Computed values

Within r2SCAN+rVV10, the (101) surface plane of Ba2 Bi1 Cu3 O6 (P4/mmm) (t_film = 11.0 Å) is found to have a surface energy of 1.00 J/m2.

Cu2 Ru6 Ta1 Ti7 (C2/m) (two widely spaced dopants) was studied in PET-MAD-S 1.6 (machine-learned potential), where its interaction energy of the pair (negative for attraction) equals 0.115 eV.